Calculated properties

Calculations on Zn6Ag2B (Fm-3m, #225) with PET-MAD-S 1.6 (machine-learned potential) (remark: without LO-TO splitting) yield a maximum zone-center phonon frequency (no LO-TO splitting) of 523 cm⁻¹.
Calculations on NbIr2Cu (P4/mmm) with HISS (remark: without LO-TO splitting) yield a maximum zone-center phonon frequency (no LO-TO splitting) of 219 cm⁻¹.
With r²SCAN, we obtain for Al6As5Sb (P-4m2) (at 2 GPa) (remark: without LO-TO splitting) a maximum zone-center phonon frequency (no LO-TO splitting) of 396 cm⁻¹.
Calculations on half-Heusler HfIrAs (F-43m) with PBEsol (remark: without LO-TO splitting) yield a maximum zone-center phonon frequency (no LO-TO splitting) of 179 cm⁻¹.
Calculations on Be2Cd3STe4 (R3m, #160) with HSE06 (remark: without LO-TO splitting) yield a maximum zone-center phonon frequency (no LO-TO splitting) of 522 cm⁻¹.
Calculations on Ti2Sn2Te3SSe4 (P1, #1) with SevenNet-l3i5 (machine-learned potential) (remark: without LO-TO splitting) yield a maximum zone-center phonon frequency (no LO-TO splitting) of 394 cm⁻¹.
With PBEsol, we obtain for SnSb (R3m, #160) (keeping the BiSb lattice) (remark: without LO-TO splitting) a maximum zone-center phonon frequency (no LO-TO splitting) of 70 cm⁻¹.
With PBEsol, we obtain for Ti2Sn (P63/mmc) (-1.5% biaxial strain in the (0001) plane) (remark: without LO-TO splitting) a maximum zone-center phonon frequency (no LO-TO splitting) of 285 cm⁻¹.
Calculations on HgSiS (Pmn21) with r²SCAN (remark: without LO-TO splitting) yield a maximum zone-center phonon frequency (no LO-TO splitting) of 384 cm⁻¹.
Calculations on Cs2NaAsF6 (Fm-3m) with PBEsol (remark: without LO-TO splitting) yield a maximum zone-center phonon frequency (no LO-TO splitting) of 454 cm⁻¹.
With r²SCAN, we obtain for TiNbRh2Pt2Zn2 (C222, #21) (remark: without LO-TO splitting) a maximum zone-center phonon frequency (no LO-TO splitting) of 277 cm⁻¹.
With PET-MAD-S 1.6 (machine-learned potential), we obtain for Ag2Ru5 (I4/mmm) (remark: without LO-TO splitting) a maximum zone-center phonon frequency (no LO-TO splitting) of 226 cm⁻¹.
Calculations on Cd2HgZnS4 (R3m, #160) (+1% [1-100] uniaxial strain) with PBEsol (remark: without LO-TO splitting) yield a maximum zone-center phonon frequency (no LO-TO splitting) of 320 cm⁻¹.
Calculations on RuPSe (P21/c, #14) (pressurized to 6 GPa) with PET-MAD-S 1.6 (machine-learned potential) (remark: without LO-TO splitting) yield a maximum zone-center phonon frequency (no LO-TO splitting) of 388 cm⁻¹.
With r²SCAN, we obtain for SnPbGe3Si3 (Pm, #6) (remark: without LO-TO splitting) a maximum zone-center phonon frequency (no LO-TO splitting) of 363 cm⁻¹.
Calculations on TiAg (Pmma, #51) (+1.2% biaxial strain parallel to (010)) with HSE06 (remark: without LO-TO splitting) yield a maximum zone-center phonon frequency (no LO-TO splitting) of 207 cm⁻¹.
With GFN1-xTB (tight binding), we obtain for Ag2TeI4 (I4/m, #87) (remark: without LO-TO splitting) a maximum zone-center phonon frequency (no LO-TO splitting) of 169 cm⁻¹.
Calculations on Sc2AlTl (Fm-3m, #225) with r²SCAN (remark: without LO-TO splitting) yield a maximum zone-center phonon frequency (no LO-TO splitting) of 239 cm⁻¹.
With MACE-MPA-0 (machine-learned potential), we obtain for Heusler TaRu2Al (remark: without LO-TO splitting) a maximum zone-center phonon frequency (no LO-TO splitting) of 313 cm⁻¹.
Calculations on ScHfMo4 (F-43m) (at 2.5 GPa) with r²SCAN (remark: without LO-TO splitting) yield a maximum zone-center phonon frequency (no LO-TO splitting) of 329 cm⁻¹.
Calculations on YGa2Si2 (P-3m1, #164) with HSE06 (remark: without LO-TO splitting) yield a maximum zone-center phonon frequency (no LO-TO splitting) of 328 cm⁻¹.
Calculations on Sc2S2Se (Immm, #71) with LDA (remark: without LO-TO splitting) yield a maximum zone-center phonon frequency (no LO-TO splitting) of 339 cm⁻¹.
Calculations on Cd4S2SeTe (R3m) (+1.5% uniaxial strain along [1-100]) with PET-OMAD-S (machine-learned potential) (remark: without LO-TO splitting) yield a maximum zone-center phonon frequency (no LO-TO splitting) of 286 cm⁻¹.
With PBEsol, we obtain for KSr2O6I (R-3, #148) (+0.75% biaxial strain parallel to (11-20)) (remark: without LO-TO splitting) a maximum zone-center phonon frequency (no LO-TO splitting) of 690 cm⁻¹.